| Formula | Space group | Case | Method | Remark | Result |
|---|---|---|---|---|---|
| rutile titanium dioxide | P42/mnm | Mn replacing Ti, charge -2, spin 5/2, about D2h symmetry, nucleus: O with 2 Ti at 1.86 to 1.87 Å and 1 Mn at 2.07 Å, 2.07 Å from the atom with the most spin, mean of 2 alike | r2SCAN on HSE06 geometries | - | quadrupole coupling eQVzz/h of ¹⁷O -1.66 MHz; net spin on the atom (in its Voronoi cell) 0.022 electrons |
| HZO | Pc | La–Al defect pair (La_Zr–Al_Zr), polar orthorhombic phase, Hf and Zr in alternate (001) planes, charge -1, spin 1/2, about C1 symmetry, nucleus: Hf with 7 O at 2.05 to 2.30 Å, 2.14 Å from the atom with the most spin | HSE06 hybrid DFT | this charge is never the stable one; the isotropic part lacks core polarization | principal ¹⁷⁷Hf hyperfine value (smallest in size) 3.18 MHz; principal ¹⁷⁷Hf hyperfine value (middle in size) 3.80 MHz; principal ¹⁷⁷Hf hyperfine value (largest in size) 12.8 MHz |
| graphene (free-standing) with a divacancy whose 4 rim atoms are O instead of C, plus one Br atom | - | - | r2SCAN+rVV10 | r2SCAN+rVV10 missed the one such barrier measured; bonds of the sheet break open | energy relative to the free atom (at the transition state for passing through) 1.94 eV; energy relative to ½ Br2 (at the transition state for passing through) 3.09 eV; energy relative to an adatom on the pristine sheet (at the transition state for passing through) 2.68 eV |
| theta-Al2O3 | C2/m | N on O's site next to a vacancy of Al, charge +1, spin 1/2, on the Al site with 4 O at a mean 1.77 Å and the O site with 3 Al at a mean 1.83 Å, about C1 symmetry, nucleus: O with 3 Al at 1.76 to 1.89 Å, 2.48 Å from the atom with the most spin | PBEsol on HSE06 geometries | - | isotropic ¹⁷O hyperfine coupling a -5.26 MHz; axial ¹⁷O hyperfine coupling b (A∥ = a + 2b) -2.35 MHz; quadrupole coupling eQVzz/h of ¹⁷O 2.57 MHz; net spin on the atom (in its Voronoi cell) 0.013 electrons |